First-principles data

[full matrix elements in PBEsol, on HSE06's bands] ZnAl2SnAs4 (space group I-42m, tetragonal): μn computed using full matrix elements = 1700 cm²/(V s)
[full matrix elements in PBEsol, on HSE06's bands] GeSi4S6 (space group F-43m, cubic), carriers: both: μn computed using full matrix elements = 340 cm²/(V s), hole mobility μh (full matrix elements) = 8 cm²/(V s)
[full matrix elements in PBEsol, on HSE06's bands] Zn2Ga3RhO8 (space group R-3m, rhombohedral), carriers: electrons: μn computed using full matrix elements = 240 cm²/(V s)
[full matrix elements in PBEsol, on HSE06's bands] chalcopyrite CuAlS2, carriers: electrons: μn computed using full matrix elements = 510 cm²/(V s)